gas-phase diatomic MnS dissociating to Mn + S by B2GP-PLYP-D3(BJ)//ωB97X-D3(BJ) (remark: not checked against measurements) => ΔE_diss(0 K) 2.66 eV
gas-phase dissociation Ti(SiMe3)Cl3 → Ti(SiMe3)Cl2 + Cl by B2GP-PLYP-D3(BJ)//ωB97X-D3(BJ) (remark: not checked against measurements) => ΔE_diss(0 K) 4.64 eV
gas-phase dissociation BCl3(SMe2) → BCl3 + Me2S by PBE0-D3(BJ)//ωB97X-D3(BJ) (remark: not checked against measurements) => ΔE_diss(0 K) 0.75 eV
the gas-phase dissociation Me2SO2 → CH3SO2 + CH3, parent molecule: dimethyl sulfone by ωB97M-V//ωB97X-D3(BJ) (remark: not checked against measurements) => ΔE_diss(0 K) 3.01 eV
the gas-phase dissociation HfCl3I → HfCl3 + I by ωB97M-V//ωB97X-D3(BJ) (remark: not checked against measurements) => ΔE_diss(0 K) 3.59 eV
the gas-phase dissociation ZnH → Zn + H by r²SCAN-D4//ωB97X-D3(BJ) (remark: not checked against measurements) => ΔE_diss(0 K) 1.09 eV
gas-phase dissociation C5Me5 → C10H14 (SMILES C=C1C(C)=C(C)C(C)=C1C) + H, parent molecule: pentamethylcyclopentadienyl radical by CCSD(T)//ωB97X-D3(BJ) (remark: not checked against measurements) => ΔE_diss(0 K) 2.07 eV
gas-phase bond fission of TiO(OH)₂ yielding Ti(OH)₂ + O by B2GP-PLYP-D3(BJ)//ωB97X-D3(BJ) (remark: not checked against measurements) => ΔE_diss(0 K) 7.00 eV
loss of CO from RuCl(CO)₄ to give RuCl(CO)₃ in the gas phase by ωB97M-V//ωB97X-D3(BJ) (remark: not checked against measurements) => ΔE_diss(0 K) 0.89 eV
the gas-phase dissociation Mo(C2H4)(CO)2 → Mo(C2H4)(CO) + CO by ωB97M-V//ωB97X-D3(BJ) (remark: not checked against measurements; a ground state's spin is unsure) => ΔE_diss(0 K) 1.94 eV
the gas-phase dissociation SeH(OMe) → Se(OMe) + H by B2GP-PLYP-D3(BJ)//ωB97X-D3(BJ) (remark: not checked against measurements) => ΔE_diss(0 K) 2.85 eV
gas-phase bond fission of CHFClBr yielding CHFBr + Cl by CCSD(T)//ωB97X-D3(BJ) (remark: not checked against measurements) => ΔE_diss(0 K) 3.42 eV
gas-phase dissociation Ru(acac)2(CO) → Ru(acac)(CO) + acac, acac: acetylacetonato by PBE0-D3(BJ)//ωB97X-D3(BJ) (remark: not checked against measurements) => ΔE_diss(0 K) 3.73 eV
gas-phase dissociation TaCl4(OiPr) → TaCl3(OiPr) + Cl by r²SCAN-D4//ωB97X-D3(BJ) (remark: not checked against measurements) => ΔE_diss(0 K) 4.03 eV
the gas-phase dissociation Ta(OMe)5 → Ta(OMe)4 + OCH3 by B2GP-PLYP-D3(BJ)//ωB97X-D3(BJ) (remark: not checked against measurements) => ΔE_diss(0 K) 4.56 eV
gas-phase bond fission of TaCl₃Br yielding TaCl₂Br + Cl by PBE0-D3(BJ)//ωB97X-D3(BJ) (remark: not checked against measurements; a ground state's spin is unsure) => ΔE_diss(0 K) 4.46 eV
gas-phase dissociation TiCl3(NEt2) → TiCl3 + NEt2 by ωB97M-V//ωB97X-D3(BJ) (remark: not checked against measurements) => ΔE_diss(0 K) 2.91 eV
gas-phase dissociation Al(SiMe3)Cl2 → AlCl2 + SiMe3 by CCSD(T)//ωB97X-D3(BJ) (remark: not checked against measurements) => ΔE_diss(0 K) 3.13 eV
gas-phase bond fission of CH₂CN yielding CH₂C + N, parent molecule: cyanomethyl radical by CCSD(T)//ωB97X-D3(BJ) (remark: not checked against measurements) => ΔE_diss(0 K) 6.29 eV
gas-phase bond fission of MnH(CO)₃ yielding Mn(CO)₃ + H by B2GP-PLYP-D3(BJ)//ωB97X-D3(BJ) (remark: not checked against measurements; a ground state's spin is unsure; spin-contaminated) => ΔE_diss(0 K) 2.66 eV
the gas-phase dissociation AlCl2(OEt) → AlCl(OEt) + Cl by PBE0-D3(BJ)//ωB97X-D3(BJ) (remark: not checked against measurements) => ΔE_diss(0 K) 4.90 eV
gas-phase dissociation PH2(OiPr) → PH2 + OiPr by ωB97M-V//ωB97X-D3(BJ) (remark: not checked against measurements) => ΔE_diss(0 K) 3.43 eV
gas-phase dissociation TiF4(PMe3) → TiF4 + PMe3 by ωB97M-V//ωB97X-D3(BJ) (remark: not checked against measurements) => ΔE_diss(0 K) 0.64 eV
loss of C₂H₄ from HfF₄(C₂H₄) to give HfF₄ in the gas phase by PBE0-D3(BJ)//ωB97X-D3(BJ) (remark: not checked against measurements) => ΔE_diss(0 K) 0.32 eV
gas-phase dissociation ZnH(NEtMe) → Zn(NEtMe) + H by B2GP-PLYP-D3(BJ)//ωB97X-D3(BJ) (remark: not checked against measurements) => ΔE_diss(0 K) 3.41 eV
gas-phase bond fission of IrF₃Cl yielding IrF₃ + Cl by PBE0-D3(BJ)//ωB97X-D3(BJ) (remark: not checked against measurements) => ΔE_diss(0 K) 3.01 eV
gas-phase bond fission of GeH₂I₂ yielding GeHI₂ + H by PBE0-D3(BJ)//ωB97X-D3(BJ) (remark: not checked against measurements) => ΔE_diss(0 K) 3.07 eV
gas-phase bond fission of BI₂ yielding BI + I by CCSD(T)//ωB97X-D3(BJ) (remark: not checked against measurements) => ΔE_diss(0 K) 1.98 eV
the gas-phase dissociation Si(iBu)Cl2 → SiCl2 + iBu by PBE0-D3(BJ)//ωB97X-D3(BJ) (remark: not checked against measurements) => ΔE_diss(0 K) 2.07 eV
gas-phase dissociation SiCpMe → SiMe + Cp by PBE0-D3(BJ)//ωB97X-D3(BJ) (remark: not checked against measurements) => ΔE_diss(0 K) 3.03 eV
gas-phase bond fission of HCS yielding CH + S by r²SCAN-D4//ωB97X-D3(BJ) (remark: not checked against measurements) => ΔE_diss(0 K) 6.30 eV
gas-phase dissociation TiCl3(NHtBu) → TiCl3 + NHtBu by B2GP-PLYP-D3(BJ)//ωB97X-D3(BJ) (remark: not checked against measurements) => ΔE_diss(0 K) 3.61 eV